Task: estimate the HSE06 result for rhombohedral Sc₂GaVO₆ (R3, #146).
Answer: calculated smallest direct band-gap energy E_g,dir 3.20 eV

Task: estimate the HSE06 result for monoclinic RbNp(PO₄)₂ (C2/m, #12).
Answer: calculated smallest direct band-gap energy E_g,dir 3.04 eV

Q: What does r2SCAN give for orthorhombic Na₅CuO₂(OH)₂ (Pnma, #62)?
A: The calculated smallest direct band-gap energy E_g,dir is 1.99 eV.

Task: estimate the HSE06 result for orthorhombic Mn₂SnSe₄ (Pnma, #62).
Answer: calculated smallest direct band-gap energy E_g,dir 1.42 eV and calculated E_g (with SOC) 1.32 eV

Q: What does HSE06 give for tetragonal Zn₂VO(PO₄)₂ (I4cm, #108)?
A: The calculated smallest direct band-gap energy E_g,dir is 4.75 eV.

Task: estimate the HSE06 result for cubic Cs₂AgAmBr₆ (Fm-3m, #225).
Answer: calculated smallest direct band-gap energy E_g,dir 2.01 eV

Task: estimate the HSE06 result for monoclinic Cs₂Cu₂Si₈O₁₉ (P2₁/m, #11).
Answer: calculated smallest direct band-gap energy E_g,dir 4.70 eV

Task: estimate the r2SCAN+U result for low-temperature tetragonal (LTT) Nd₂NiO₄ (remark: 4f levels left out).
Answer: calculated smallest direct band-gap energy E_g,dir 3.04 eV